Simulation summary

## tetragonal La2Ir3PdGe4 (P-4m2, tetragonal)
DFT-r2SCAN results
quadrupole coupling size (Pd): 94.9 MHz
highest NQR line (Pd): 28.5 MHz

## tetragonal Mn2FeGe5 (P-4n2, tetragonal)
DFT-r2SCAN results
shear modulus: 74.9 GPa
Young's modulus: 174 GPa
Poisson ratio: 0.16
density: 7.59 g/cm³
hydrostatic bulk modulus: 84.2 GPa
universal anisotropy index: 0.07

## tetragonal Zr2VMnGe2 (P-4m2, tetragonal)
DFT-r2SCAN results
shear modulus: 74.3 GPa
Young's modulus: 186 GPa
Poisson ratio: 0.25
density: 6.99 g/cm³
hydrostatic bulk modulus: 125 GPa
universal anisotropy index: 1.4

## tetragonal Sr2CaIrO6 (I4/m, tetragonal)
r2SCAN shifted to the HSE06 gap results
refractive index at long wavelengths: 2.33
electronic permittivity: 5.43
refractive index at 589 nm: 2.81
birefringence at long wavelengths: 0.037
birefringence at 589 nm: 0.219
onset of direct absorption at 1 per μm: 2.08 eV